## anatase titanium dioxide [I41/amd, No. 141], Ti-site Bi, charge -1, atom: Ti with 6 O at 1.91 to 2.01 Å, 3.2 Å from the defect
DFT (r2SCAN) results
ground-state q_Bader(Ti): 2.31 e
shift in the QTAIM atomic charge of Ti from its value in the defect-free crystal: -0.02 e